Simulation summary

LaPdGa3 (I-4m2, tetragonal)
functional: DFT (LDA)
formation energy per atom: -0.74 eV atom⁻¹

Ga5Sb3Bi2 (R3m, rhombohedral)
functional: DFT-PBE
volume: 31.4 A^3/atom